First-principles data

| crystal | symmetry | system | theory | remark | square-wire resistivity at 295 K and 5 nm linewidth [uOhm cm] | square-wire resistivity at 295 K and 10 nm linewidth [uOhm cm] | square-wire resistivity at 295 K and 20 nm linewidth [uOhm cm] |
|---|---|---|---|---|---|---|---|
| orthorhombic Pd<sub>2</sub>In | Pnma, No. 62 | (010) top surface, current in that plane and perpendicular to [100], single crystal with fully diffuse surfaces | r²SCAN + a Boltzmann size-effect model | not checked against measurements; its bulk resistivity comes from a calculation that missed its lab check | 19.7 | 13.5 | 10.3 |